Calculated properties

- gas-phase reaction IrHF4 → IrF3 + HF: ωB97M-V//PBE0-D3(BJ) (remark: not checked against measurements; spin-orbit coupling is treated only roughly; a ground state's spin is unsure) enthalpy change of the reaction at 298 K 18.9 kJ/mol, reaction Gibbs free energy at 298 K and 1 bar -27 kJ/mol, reaction Gibbs free energy at 500 K and 1 bar -58 kJ/mol, reaction Gibbs free energy at 700 K and 1 bar -88 kJ/mol
- gas-phase reaction Mo(N(CH3)2)4 → Mo(CH3NCH2)(N(CH3)2)2 + HN(CH3)2: r2SCAN+rVV10//PBE0-D3(BJ) (remark: not checked against measurements) molar reaction enthalpy at 298 K 142.7 kJ/mol
- gas-phase reaction Te(tBu)2 → TeH(tBu) + Me2C=CH2: r2SCAN-D4//PBE0-D3(BJ) (remark: not checked against measurements) enthalpy change of the reaction at 298 K 71.5 kJ/mol
- gas-phase reaction SiBr2(CH3)2 → C2H6 + SiBr2: optB88-vdW//PBE0-D3(BJ) (remark: not checked against measurements) molar reaction enthalpy at 298 K 180.0 kJ/mol
- gas-phase reaction SiH2I2 + HF → SiHFI2 + H2: PBE0-D3(BJ) enthalpy change of the reaction at 298 K -107.6 kJ/mol, entropy change of the reaction at 298 K and 1 bar -18 J/(mol K)
- exchange reaction SiH₂Cl₂(g) + Zn(C₂H₅)₂(g) → SiHCl₂CH₂CH₃(g) + ZnH(C₂H₅)(g): r2SCAN-D4//ωB97X-D3(BJ) (remark: not checked against measurements) ΔH of reaction at 298 K -43.3 kJ/mol
- gas-phase reaction Nb(OEt)5 + SiH4 → NbH(OEt)4 + SiH3(OEt): ωB97M-V//PBE0-D3(BJ) (remark: not checked against measurements) enthalpy change of the reaction at 298 K 37.4 kJ/mol, reaction Gibbs free energy at 298 K and 1 bar 26 kJ/mol, reaction Gibbs free energy at 500 K and 1 bar 17 kJ/mol, reaction Gibbs free energy at 700 K and 1 bar 8 kJ/mol
- gas-phase reaction RuCpEt(CO)2 + HF → RuCpF(CO)2 + C2H6: ωB97M(2)//PBE0-D3(BJ) (remark: not checked against measurements) enthalpy change of the reaction at 298 K -5.2 kJ/mol
- gas-phase reaction Zn(C2H5)F → Zn(C2H5) + F: PBE0-D3(BJ) (remark: not checked against measurements) molar reaction enthalpy at 298 K 516.2 kJ/mol, ΔrS(298 K, 1 bar) 138 J/(mol K)
- gas-phase addition of H₂ to MoO₂I₂ to form MoH(O)(OH)I₂: PW6B95-D3(BJ)//ωB97X-D3(BJ) (remark: not checked against measurements) ΔH of reaction at 298 K 32.0 kJ/mol
- the gas-phase reaction Sn(OiPr)2 → Sn(OH)(OiPr) + propene: ωB97M-V//PBE0-D3(BJ) (remark: not checked against measurements) enthalpy change of the reaction at 298 K 58.6 kJ/mol, reaction Gibbs free energy at 298 K and 1 bar 6 kJ/mol, reaction Gibbs free energy at 500 K and 1 bar -32 kJ/mol, reaction Gibbs free energy at 700 K and 1 bar -70 kJ/mol
- abstraction reaction SiH₂Cl₂ + H → SiH₂Cl + HCl in the gas phase: PBE0-D3(BJ)//ωB97X-D3(BJ) ΔH of reaction at 298 K 30.3 kJ/mol
- vapor-phase exchange reaction of ScBr₃ with SiH₃N(CH₃)₂ yielding Sc(N(CH₃)₂)Br₂ and SiH₃Br: r2SCAN-D4//ωB97X-D3(BJ) (remark: not checked against measurements) ΔH of reaction at 298 K 37.6 kJ/mol
- gas-phase reaction SiCl(CH3)3 → Si(CH2)(CH3)2 + HCl: r2SCAN+rVV10//PBE0-D3(BJ) (remark: not checked against measurements) molar reaction enthalpy at 298 K 330.4 kJ/mol
- gas-phase reaction VCp2 + HF → VCpF + CpH: ωB97M(2)//PBE0-D3(BJ) (remark: not checked against measurements) enthalpy change of the reaction at 298 K 85.5 kJ/mol
- gas-phase reaction Ti(NEtMe)4 + HF → TiF(NEtMe)3 + HNEtMe: ωB97M-V//PBE0-D3(BJ) (remark: not checked against measurements) enthalpy change of the reaction at 298 K -117.6 kJ/mol, reaction Gibbs free energy at 298 K and 1 bar -126 kJ/mol, reaction Gibbs free energy at 500 K and 1 bar -133 kJ/mol, reaction Gibbs free energy at 700 K and 1 bar -140 kJ/mol
- gas-phase ligand exchange Ni(CH2CHCH2)Cp + AlI3 → NiCpI + Al(CH2CHCH2)I2: r2SCAN-D4//ωB97X-D3(BJ) (remark: not checked against measurements) ΔH of reaction at 298 K 65.9 kJ/mol
- the gas-phase reaction LaBr3 + NH3 → LaBr2(NH2) + HBr: ωB97M-V//PBE0-D3(BJ) (remark: not checked against measurements) enthalpy change of the reaction at 298 K 117.3 kJ/mol, reaction Gibbs free energy at 298 K and 1 bar 114 kJ/mol, reaction Gibbs free energy at 500 K and 1 bar 110 kJ/mol, reaction Gibbs free energy at 700 K and 1 bar 106 kJ/mol
- exchange reaction IrCl(CO)₃(g) + Al(CH₃)₃(g) → Ir(CH₃)(CO)₃(g) + Al(CH₃)₂Cl(g): PBE0-D3(BJ)//ωB97X-D3(BJ) (remark: not checked against measurements) ΔH of reaction at 298 K -54.9 kJ/mol
- gas-phase addition of SiH₂Cl₂ to MoO₂Br₂ to form MoO(SiH₂ClO)Br₂Cl: CCSD(T)//ωB97X-D3(BJ) (remark: not checked against measurements) ΔH of reaction at 298 K -6.0 kJ/mol
- exchange reaction MoO₂Cl₂(g) + SiH₂I₂(g) → MoO₂ClI(g) + SiH₂ClI(g): CCSD(T)//ωB97X-D3(BJ) (remark: not checked against measurements) ΔH of reaction at 298 K -18.1 kJ/mol
- gas-phase reaction cyclo[CH(CH2CH3)CH2CH2CH2CH2] → cyclo[CH2CH2CH2CH2CH] + C2H5: PBE0-D3(BJ) molar reaction enthalpy at 298 K 335.9 kJ/mol, ΔrS(298 K, 1 bar) 193 J/(mol K)
- gas-phase ligand metathesis Ir(acac)(CO)₂ + SiH₂Cl₂ → IrCl(CO)₂ + SiH₂ClOC(CH₃)(CHC(CH₃)(O)), acac: acetylacetonate: ωB97M-V//ωB97X-D3(BJ) (remark: not checked against measurements) ΔH of reaction at 298 K 100.3 kJ/mol, reaction Gibbs energy ΔrG at 100 °C and 1 bar 86.4 kJ/mol, reaction Gibbs energy ΔrG at 200 °C and 1 bar 82.7 kJ/mol, reaction Gibbs energy ΔrG at 300 °C and 1 bar 79.1 kJ/mol, reaction Gibbs energy ΔrG at 400 °C and 1 bar 75.4 kJ/mol
- gas-phase reaction PtCl2(CO)2 → PtCl(CO)2 + Cl: ωB97M-V//PBE0-D3(BJ) (remark: not checked against measurements) molar reaction enthalpy at 298 K 324.9 kJ/mol
- exchange reaction Rh(CH₂CHCH₂)₃(g) + SiH₂I₂(g) → Rh(CH₂CHCH₂)₂I(g) + SiH₂ICH₂CHCH₂(g): PBE0-D3(BJ)//ωB97X-D3(BJ) (remark: not checked against measurements) ΔH of reaction at 298 K -15.0 kJ/mol
- gas-phase addition of Si₂H₆ to MoO₂Cl₂ to form Mo(SiH₃O)₂Cl₂: CCSD(T)//ωB97X-D3(BJ) (remark: not checked against measurements) ΔH of reaction at 298 K -138.6 kJ/mol
- the gas-phase abstraction ReF6 + H → ReF5 + HF: PW6B95-D3(BJ)//ωB97X-D3(BJ) (remark: the same calculation in ωB97M-V missed its lab check on transition metals' reaction enthalpies; strong spin-orbit coupling is left out) ΔH of reaction at 298 K -187.7 kJ/mol
- gas-phase reaction Al(OiPr)3 → AlH(OiPr)2 + Me2CO: ωB97M(2)//PBE0-D3(BJ) (remark: not checked against measurements) enthalpy change of the reaction at 298 K 173.3 kJ/mol
- gas-phase reaction RuF6 + SiH4 → RuHF5 + SiH3F: PBE0-D3(BJ) (remark: not checked against measurements; a species has a lower, rearranged form) enthalpy change of the reaction at 298 K -141.4 kJ/mol, entropy change of the reaction at 298 K and 1 bar 41 J/(mol K)
- the gas-phase protolysis SiBr4 + N2H4 → SiBr3NHNH2 + HBr: ωB97M-V//ωB97X-D3(BJ) ΔH of reaction at 298 K 1.7 kJ/mol, reaction Gibbs energy ΔrG at 100 °C and 1 bar -0.3 kJ/mol, reaction Gibbs energy ΔrG at 200 °C and 1 bar -0.9 kJ/mol, reaction Gibbs energy ΔrG at 300 °C and 1 bar -1.7 kJ/mol, reaction Gibbs energy ΔrG at 400 °C and 1 bar -2.6 kJ/mol
- insertion AlCl₃(g) + SiCl₂(g) → Al(SiCl₃)Cl₂(g): PBE0-D3(BJ)//ωB97X-D3(BJ) ΔH of reaction at 298 K -104.4 kJ/mol
- exchange reaction RhCl(CO)₂(g) + Al(CH₃)₃(g) → Rh(CH₃)(CO)₂(g) + Al(CH₃)₂Cl(g): PW6B95-D3(BJ)//ωB97X-D3(BJ) (remark: not checked against measurements) ΔH of reaction at 298 K -32.8 kJ/mol